First-principles data

| compound | space group | method | remark | ΔH<sub>f</sub> [eV per atom] |
|---|---|---|---|---|
| cubic ThCo<sub>2</sub> intermetallic | #227 | SevenNet-0 (machine-learned potential) | - | -0.24 |
| tetragonal copper tin phosphide (CuSnP<sub>2</sub>) | #122 | DFT-PBE | - | 0.03 |
| tetragonal MnNi<sub>4</sub>B<sub>2</sub>Ge | #140 | DFT-PBE | - | -0.20 |
| hexagonal Pd<sub>6</sub>Ge<sub>2</sub>Si | #174 | DFT-PBE | - | -0.57 |
| rhombohedral ordered AgTa<sub>0.5</sub>Nb<sub>0.5</sub>O<sub>3</sub> | #148 | SevenNet-0 (machine-learned potential) | - | -1.91 |
| orthorhombic praseodymium nickel germanide (Pr<sub>3</sub>Ni<sub>4</sub>Ge<sub>4</sub>) | #71 | DFT-PBE | - | -0.70 |
| monoclinic ordered In<sub>0.5</sub>Ga<sub>0.5</sub>As | #8 | DFT (LDA) | - | -0.25 |
| orthorhombic Ba<sub>3</sub>Co<sub>4</sub>Pt<sub>4</sub> intermetallic | #63 | DFT-PBE | - | -0.22 |
| trigonal titanium tin selenide (TiSn<sub>3</sub>Se<sub>8</sub>) | #164 | PET-MAD-S 1.6 (machine-learned potential) | doubtful: it includes the strain energy of another functional's geometry | -0.60 |
| cubic nickel ruthenium silicide (NiRu<sub>3</sub>Si<sub>8</sub>) | #221 | DFT-PBEsol | - | -0.38 |
| monoclinic NiPt<sub>5</sub>GeSi<sub>5</sub> | #6 | DFT-PBE | - | -0.52 |
| tetragonal Sr<sub>2</sub>SnZrS<sub>2</sub>O<sub>4</sub> | #87 | DFT-PBE | doubtful: it includes the strain energy of another functional's geometry | -2.10 |
| tetragonal tantalum diarsenide (TaAs<sub>2</sub>) | #139 | PBE+D3(BJ) | - | -0.33 |
| monoclinic silver copper chromium selenide (AgCuCr<sub>2</sub>Se<sub>4</sub>) | #8 | DFT-PBE | doubtful: it includes the strain energy of another functional's geometry | -0.31 |
| cubic MnGa<sub>4</sub> intermetallic | #229 | rVV10 | doubtful: it includes the strain energy of another functional's geometry | -0.16 |
| trigonal Ga<sub>3</sub>P<sub>2</sub>As | #156 | PET-OMAD-S (machine-learned potential) | - | -0.37 |